Computed values

ordered Mg$_{0.5}$Cd$_{0.5}$O [R-3m, No. 166], point defect Al$_\text{Mg}$ by HSE06 => (0/+) charge transition level above the VBM 2.92 eV, donor ionization energy (0/+) 0.02 eV